| Crystal | Space group | System | Functional | Result |
|---|---|---|---|---|
| fluorite CaF2 | - | (110) face, top layer a half layer of CaF2, then CaF2 | r2SCAN | shift of the outer Ca atoms toward the vacuum, relative to the slab midplane -0.22 Å; shift of the outer F atoms toward the vacuum, relative to the slab midplane -0.04 Å |
| hexagonal Sc3AsTe3 | No. 176 | (30-31) face, top layer a half layer of Te, then a half layer of Te and ScAs | r²SCAN+rVV10 | shift of the outer Te atoms toward the vacuum, relative to the slab midplane 0.02 Å |
| L12 ScGa3 | - | (111) face, top layer ScGa3, then ScGa3 | r2SCAN | shift of the outer Sc atoms toward the vacuum, relative to the slab midplane -0.07 Å; shift of the outer Ga atoms toward the vacuum, relative to the slab midplane 0.21 Å |
| LiCo2Ge | Fm-3m | (110) surface, ending in LiCo2Ge over LiCo2Ge | r2SCAN | shift of the outer Co atoms toward the vacuum, relative to the slab midplane -0.14 Å; shift of the outer Ge atoms toward the vacuum, relative to the slab midplane 0.10 Å; shift of the outer Li atoms toward the vacuum, relative to the slab midplane 0.71 Å |
| tetragonal Ta2CN | No. 123 | (100) face, top layer a half layer of TaC, then TaN | r2SCAN | shift of the outer Ta atoms toward the vacuum, relative to the slab midplane -0.32 Å; shift of the outer C atoms toward the vacuum, relative to the slab midplane -0.01 Å |
| orthorhombic V2C | No. 62 | (001) face, top layer V, then a half layer of V and C | r2SCAN | shift of the outer V atoms toward the vacuum, relative to the slab midplane -0.16 Å |
| trigonal CaAs2O6 | No. 162 | (0001) face, top layer a half layer of Ca, then 3 O | r2SCAN | shift of the outer Ca atoms toward the vacuum, relative to the slab midplane -0.45 Å |
| hexagonal Na2MgSn | No. 194 | (0001) face, top layer Na, then MgSn | r2SCAN | shift of the outer Na atoms toward the vacuum, relative to the slab midplane -0.05 Å |
| cubic Zn3N2 | - | (100) face, top layer a half layer of Zn, then a half layer of N, a half layer of N, a half layer of N, a half layer of Zn and 2 Zn | r2SCAN | shift of the outer Zn atoms toward the vacuum, relative to the slab midplane -0.71 Å |
| BaZn3(BO3)2F2 | P-3 | (01-12) surface, ending in ZnO2F over O | r2SCAN | shift of the outer Zn atoms toward the vacuum, relative to the slab midplane -0.23 Å; shift of the outer F atoms toward the vacuum, relative to the slab midplane -0.09 Å |
| orthorhombic Sr2IrO5 | No. 62 | (100) face, top layer SrO2 (out of SrIrO2), then O, Ir (out of SrIrO2) and O | r2SCAN | shift of the outer Sr atoms toward the vacuum, relative to the slab midplane -0.26 Å; shift of the outer O atoms toward the vacuum, relative to the slab midplane -0.24 Å |
| orthorhombic AgNiF3 | No. 63 | (130) face, top layer Ag, then F | r²SCAN+U | shift of the outer Ag atoms toward the vacuum, relative to the slab midplane -0.17 Å |
| hexagonal Ca2LaCu6 | No. 191 | (11-21) face, top layer 3 Cu, then Ca2La | r2SCAN | shift of the outer Cu atoms toward the vacuum, relative to the slab midplane -0.21 Å |
| CuMg2AlSe4 | I-42m | (101) surface, ending in half a plane of Cu over Se | r2SCAN | shift of the outer Cu atoms toward the vacuum, relative to the slab midplane -1.10 Å |
| Ca4MgTe5 | R-3m | (10-110) surface, ending in Ca4MgTe5 over Ca4MgTe5 | r²SCAN+rVV10 | shift of the outer Ca atoms toward the vacuum, relative to the slab midplane -0.08 Å; shift of the outer Mg atoms toward the vacuum, relative to the slab midplane -0.30 Å |
| CsGaTe2 | C2/c | (001) surface, ending in 2 Te over Cs | r²SCAN+rVV10 | shift of the outer Te atoms toward the vacuum, relative to the slab midplane 0.06 Å |
| tetragonal Hf2Cd | No. 139 | (101) face, top layer a half layer of Cd, then Hf | r2SCAN | shift of the outer Cd atoms toward the vacuum, relative to the slab midplane -0.11 Å |
| triclinic Cr7(PO4)6 | No. 2 | (010) face, top layer O (out of CrO3), then CrO2 (out of CrO3) and P | r²SCAN+U | shift of the outer O atoms toward the vacuum, relative to the slab midplane -0.12 Å |
| monoclinic Ag2PbO2 | No. 15 | (11-1) face, top layer a half layer of Ag, then PbO | r2SCAN | shift of the outer Ag atoms toward the vacuum, relative to the slab midplane -0.05 Å |
| Ruddlesden–Popper Sr3Ru2O7 | No. 68 | (001) face, top layer 2 O, then Sr3Ru2O3 | r2SCAN | shift of the outer O atoms toward the vacuum, relative to the slab midplane -0.12 Å |
| tetragonal GdCoC | No. 131 | (100) face, top layer a half layer of Gd2C, then Co2C | r2SCAN | shift of the outer Gd atoms toward the vacuum, relative to the slab midplane -0.30 Å; shift of the outer C atoms toward the vacuum, relative to the slab midplane -1.16 Å |
| trigonal MnFeGe | No. 164 | (10-10) face, top layer FeGe, then 2 Mn | r2SCAN | shift of the outer Fe atoms toward the vacuum, relative to the slab midplane -0.01 Å; shift of the outer Ge atoms toward the vacuum, relative to the slab midplane 0.06 Å |
| monoclinic SrSn(PO4)2 | No. 15 | (100) face, top layer a half layer of Sr, then O | r2SCAN | shift of the outer Sr atoms toward the vacuum, relative to the slab midplane -0.38 Å |
| orthorhombic RbF·H2O | No. 62 | (011) face, top layer H, then O, H and Rb | r2SCAN | shift of the outer H atoms toward the vacuum, relative to the slab midplane -0.02 Å |
| UTe4Br5 | P-1 | (001) surface, ending in Br over Br and Br | r²SCAN+rVV10 | shift of the outer Br atoms toward the vacuum, relative to the slab midplane -0.40 Å |
| cubic YNi4In | No. 216 | (110) face, top layer a half layer of Ni, then YNi2In | r2SCAN | shift of the outer Ni atoms toward the vacuum, relative to the slab midplane -0.33 Å |
| orthorhombic MnN | No. 59 | (001) face, top layer Mn, then N | r2SCAN | shift of the outer Mn atoms toward the vacuum, relative to the slab midplane -0.44 Å |
| ReAl6 | Cmcm | (110) surface, ending in Al over 2 Al | r2SCAN | shift of the outer Al atoms toward the vacuum, relative to the slab midplane -0.09 Å |
| Ruddlesden–Popper Sr2FeO3F | - | (101) face, top layer a half layer of Fe2O2, then OF | r²SCAN+U | shift of the outer Fe atoms toward the vacuum, relative to the slab midplane -0.12 Å; shift of the outer O atoms toward the vacuum, relative to the slab midplane 0.10 Å |
| monoclinic KSm(SO4)2·H2O | No. 14 | (110) face, top layer O, then KO and KH | r2SCAN | shift of the outer O atoms toward the vacuum, relative to the slab midplane -0.09 Å |
| cubic NiHg4 | No. 229 | (100) face, top layer a half layer of Hg, then Ni | r2SCAN | shift of the outer Hg atoms toward the vacuum, relative to the slab midplane 0.18 Å |
| orthorhombic BaSi2 | - | (001) face, top layer Ba, then 2 Si | r2SCAN | shift of the outer Ba atoms toward the vacuum, relative to the slab midplane -0.19 Å |